{"compound": "(010) ZnCd2Li6Si3Se12 surface", "space_group": "Pmn2_1", "system": "against: water", "method": "HSE06, as a correction to r2SCAN+rVV10", "E_vac − E_VBM (HSE06) [eV]": 6.18, "electron affinity χ calculated with HSE06 [eV]": 3.15}
{"compound": "magnesium orthostannate", "space_group": "P4_122", "method": "DFT-r2SCAN", "formation energy [eV atom⁻¹]": -2.52}
{"compound": "RuCa3NaO6", "space_group": "R-3c", "method": "DFT-r2SCAN", "largest local moment [μ_B]": 1.55, "magnetization [T]": 0.00, "energy of the lowest non-ferromagnetic order relative to the ferromagnetic state [meV per magnetic atom]": -29}
{"compound": "Zr2CsAs3", "space_group": "R-3m", "method": "DFT-HSE06", "computed band-gap energy [eV]": 0.00}
{"compound": "Li6PbCd2O6", "space_group": "R-3", "method": "DFT-r2SCAN", "formation energy [eV atom⁻¹]": -1.62}
{"compound": "InNb", "space_group": "P4/nmm", "method": "r2SCAN+rVV10", "shear modulus of elasticity [GPa]": 53, "elastic modulus (E) [GPa]": 140}
{"compound": "ordered Ge0.5Si0.5O2", "space_group": "P3_121", "system": "ion: H, by: interstitial, directions: 1", "method": "a learned potential (on structures that it relaxed and DFT didn't)", "E_m (H_i, lowest-barrier path, MLIP) [eV]": 0.29}
{"compound": "Pd8Ba8O23", "space_group": "P-1", "method": "DFT-HSE06", "computed band-gap energy [eV]": 1.56}
{"compound": "PbGe24Si11O72", "space_group": "P2", "system": "compare: mixture", "method": "DFT (LDA)", "V_0 (LDA) [Å³ per atom]": 14.60, "energy of formation ΔE_f (DFT-LDA) [eV atom⁻¹]": -2.182}
{"compound": "OsRuLaSi2", "space_group": "Cmme", "method": "DFT-r2SCAN", "shear modulus of elasticity [GPa]": 84, "elastic modulus (E) [GPa]": 207}
{"compound": "Cm3O", "space_group": "P6_322", "method": "DFT-r2SCAN", "remark": "the magnetic order is undecided", "largest local moment [μ_B]": 6.64, "magnetization [T]": 0.00, "abs((N_↑ − N_↓)/(N_↑ + N_↓)) at E_F [%]": 0.00, "energy of the lowest non-ferromagnetic order relative to the ferromagnetic state [meV per magnetic atom]": -23}
{"compound": "Ag15GaSn7TcSe8S16", "space_group": "P1", "method": "DFT-HSE06", "computed band-gap energy [eV]": 1.00}